First-principles data

PBEsol gives anatase TiO2 with 1 S for O in 16 formula units (stress-free) (remark: the same calculation in r2SCAN+rVV10 missed its lab check; the rutile cell can't hold a distortion that may lower it; these methods wrongly put other TiO2 phases below rutile) a ΔE vs. rutile of -49.4 meV per formula unit.
PBEsol gives α-PbO2-type TiO2 with 4 Sb for Ti and 1 Ti vacancy in 12 formula units (lowest arrangement found, stress-free) (remark: the same calculation in r2SCAN+rVV10 missed its lab check; the rutile cell can't hold a distortion that may lower it; these methods wrongly put other TiO2 phases below rutile; the α-PbO2-type cell's phonons weren't tested) a ΔE vs. rutile of -25.6 meV per formula unit.
LDA gives (B, H) co-doped anatase TiO₂ (1 B_Ti + 1 H_i in 16 f.u.) (lowest arrangement found, stress-free) (remark: the same calculation in r2SCAN+rVV10 missed its lab check; the rutile cell can't hold a distortion that may lower it; these methods wrongly put other TiO2 phases below rutile) a ΔE vs. rutile of -11.3 meV per formula unit.